crystal	space group	system	functional	remark	result	lab value
wurtzite AlN	#186	neutral interstitial aluminum, supercell of 48 atoms	PBE	-	total magnetic moment per cell 1 μ_B; largest local magnetic moment (spin contribution) 0.301 μ_B	-
SnBiSbS₄	-	neutral bismuth-on-antimony antisite defect in a sheet, supercell of 28 atoms	r²SCAN	doubtful	electron affinity 5.08 eV	-
V₂CO₂	#119	nanosheet, 3L	LDA	-	theoretical E_g 0.00 eV	-
In₃GaO₆	#146	-	AM05	-	theoretical widest gap in the density of states around E_F 1.146 eV; theoretical E_LUMO − E_HOMO 1.146 eV	-
MoSiC₂	#115	-	PBE	-	D(E) averaged from about 0.4 eV below to about 0.4 eV above E_F 0.654 states/eV per atom	-
(11-20) Co₂PtNi₂ surface	#160	5.1 Å thick	r²SCAN	-	theoretical E_g 0.00 eV	-
CdZn	-	slab cut parallel to the (11-20) plane, t ≈ 9 Å, outermost Cd atoms replaced with Mg	PBE	-	E_vac − E_F 3.51 eV	-
NaAgH₂F₄	#12	-	HSEsol	-	theoretical min. direct gap 4.446 eV	-
SiGe₅N₈	#6	neutral germanium-site vacancy (site 4 of 5), supercell of 28 atoms	PBEsol	-	total magnetic moment per cell 4 μ_B	-
AlVC2	P63mc	-	revPBE	doubtful	harmonic mean of the directional hole effective masses 1.285 m_0	-
β-NaFeO2-type ZnGeN₂	-	-	HSE06@PBE	-	theoretical E_g 3.01 eV	band gap 3.2 eV
(11-20) PtAu surface	#187	12.5 Å thick	LDA	-	E_vac − E_F 5.30 eV	-
(110) rutile GeO₂ surface	-	6.3 Å thick	r²SCAN	-	electron affinity 6.20 eV	-
CuHfZr	#12	-	SevenNet-l3i5 (machine-learned potential)	doubtful: it relaxed to a cell whose proportions differ from the given one's by over 8%	mean atomic volume 19.3 Å3/atom	-
Hf₄CN₃	#139	neutral nitrogen-site vacancy (site 1 of 2), supercell of 32 atoms	r²SCAN	-	D(E) averaged from about 0.4 eV below to about 0.4 eV above E_F 0.276 states/eV per atom	-
(110) TaNbRu₂ surface	#123	8.7 Å thick	PBE	-	E_vac − E_F 4.63 eV	-